crystal, case, theory, remark, "q (E_VBM ≤ E_F ≤ E_CBM, Si0.75Ge0.25) [e]"
N on Si's site with added H near the interface of SiO2 on Si0.75Ge0.25(001) strained to Si, "d_int = 8.1 Å (in Si0.75Ge0.25, from interface #1)", HISS, one site in one model; shallow levels aren't counted; the passivant doesn't stay bonded at the defect, 0.00
N on Si's site with added H near the interface of pseudomorphic Si0.75Ge0.25 on Si(001), 7.9 Å into the Si0.75Ge0.25 from interface 1, HSE, one site in one model; shallow levels aren't counted; the passivant doesn't stay bonded at the defect, 0.00